{"formula": "BeZn2CdSeTe3", "sg": "Pm", "xc": "MACE-MPA-0 (machine-learned potential)", "volume [Å³/atom]": 28.0}
{"formula": "beta-WB", "case": "under uniaxial strain of -1.2% in the [010] direction", "xc": "PBEsol", "density of states within about 0.2 eV of the Fermi level [states/eV per atom]": 0.388, "mean Fermi velocity [10⁵ m/s]": 6.800, "energy relative to the unstrained cell [meV/atom]": 1.811, "uniaxial stress, positive in tension [GPa]": -4.911}
{"formula": "intermetallic RhSn2", "sg": "I4/mcm", "case": "biaxially strained by +2% in the (001) plane", "xc": "PBEsol", "lowest optical phonon at the zone centre (negative if imaginary) [cm⁻¹]": 68.67}
{"formula": "cesium chloride CsCl2", "sg": "C2/m", "xc": "PBEsol", "lowest optical phonon at the zone centre (negative if imaginary) [cm⁻¹]": 20.26}
{"formula": "ScInSb2S6", "sg": "R3m", "case": "under biaxial strain of +3% in the (0001) plane, other dimensions fixed", "xc": "r²SCAN+rVV10", "remark": "without LO-TO splitting", "highest zone-center phonon frequency [cm-1]": 311}
{"formula": "Mn2Co3Al", "sg": "Cmmm", "xc": "r2SCAN", "volume [Å³/atom]": 11.4}
{"formula": "potassium thallium iodide KTlI2", "sg": "R3m", "xc": "PBEsol", "volume [Å³/atom]": 42.3}
{"formula": "strontium telluride SrTe", "sg": "P63/mmc", "case": "4.5 GPa", "xc": "PBEsol", "remark": "without LO-TO splitting", "highest zone-center phonon frequency [cm-1]": 182}
{"formula": "intermetallic HfZrPd3Ag", "sg": "Imm2", "xc": "OFR2", "volume [Å³/atom]": 17.0}
{"formula": "K2CdGeS4", "sg": "I-4", "xc": "HSE06", "theoretical smallest direct gap [eV]": 3.416, "hole mass (harmonic mean over directions) [m_e]": 1.049}
{"formula": "Cu2As", "sg": "Fm-3m", "xc": "MACE-MPA-0 (machine-learned potential)", "remark": "without LO-TO splitting", "highest zone-center phonon frequency [cm-1]": 173}
{"formula": "ordered W0.75Mo0.25N", "sg": "Pm", "xc": "PBEsol", "density of states within about 0.2 eV of the Fermi level [states/eV per atom]": 0.671, "shear modulus (Hill average) [GPa]": 76.11, "Young's modulus (Hill average) [GPa]": 211.1, "Poisson's ratio (Hill average)": 0.387, "longitudinal speed of sound in a polycrystal [km/s]": 5.707, "transverse speed of sound in a polycrystal [km/s]": 2.452}
{"formula": "yttrium gallium oxide Y4Ga2O", "sg": "I4/mmm", "xc": "PBEsol", "shear modulus (Hill average) [GPa]": 45.94, "Young's modulus (Hill average) [GPa]": 115.3, "elastic constant C11 [GPa]": 171.8, "elastic constant C12 [GPa]": 41.84, "elastic constant C13 [GPa]": 40.14, "elastic constant C33 [GPa]": 125.5}
{"formula": "intermetallic ZrPtIn", "sg": "P63/mmc", "xc": "HISS", "theoretical band gap [eV]": 0.00}
{"formula": "ordered GaP0.25As0.5Sb0.25", "sg": "I-42m", "xc": "GFN1-xTB (tight binding)", "lowest optical phonon at the zone centre (negative if imaginary) [cm⁻¹]": 54.09}
{"formula": "TaPt5", "sg": "C2/m", "case": "-3% biaxial strain in the (001) plane", "xc": "LDA", "theoretical band gap [eV]": 0.00}